Simulation summary

* amorphous Ga-Zn-O with Ga:Zn = 1:5, O atom (neighbours Zn at 1.89 Å (which has 2 O), Zn at 2.00 Å (4 O), Zn at 2.02 Å (4 O), Zn at 2.04 Å (4 O); 3.28 Å from the defect) at an O vacancy holding one H (charge 0; as H on metal; the missing O was bonded to 4 Zn; nearest metals Zn at 1.9 Å, Zn at 2.0 Å, Zn at 2.1 Å, Zn at 2.4 Å and Zn at 3.6 Å): HSE06 on r²SCAN geometries (remark: a learned potential made the glass; this form is never the stable one in HSE06) net s spin on the atom (in its PAW sphere) 0.005 electrons, net p spin on the atom (in its PAW sphere) 0.042 electrons
* amorphous In-Ga-Zn oxide (In:Ga:Zn = 1:3:6), Zn atom (neighbours O at 1.89, 1.95, 1.97 and 2.00 Å; nearest metal Ga at 3.10 Å; 3.9 Å from the defect) at an O vacancy holding one H (charge 0; as H on metal; the missing O was bonded to 4 Zn; nearest metals Zn at 1.8 Å, Zn at 2.2 Å, Zn at 2.8 Å, Zn at 2.9 Å and In at 3.4 Å): HSE06 on r²SCAN geometries (remark: a learned potential made the glass; it may ionize in a larger cell; this form is never the stable one in HSE06) net s spin on the atom (in its PAW sphere) 0.003 electrons, net p spin on the atom (in its PAW sphere) 0.003 electrons, net d spin on the atom (in its PAW sphere) 0.001 electrons
* a-InGaZnO (In:Ga:Zn = 4:2:3), O atom (neighbours Zn at 1.98 Å (which has 4 O), Zn at 2.03 Å (4 O), In at 2.10 Å (3 O), In at 2.17 Å (4 O); 2.88 Å from the defect) at an O vacancy holding one H (charge 0; as H on metal; the missing O was bonded to 2 In and 1 Zn; nearest metals Zn at 1.8 Å, In at 1.8 Å, In at 3.3 Å, Ga at 3.5 Å and In at 3.5 Å): DFT (r2SCAN) (remark: a learned potential made the glass; it may ionize in a larger cell; this form is never the stable one in HSE06) net s spin on the atom (in its PAW sphere) 0.008 electrons, net p spin on the atom (in its PAW sphere) 0.062 electrons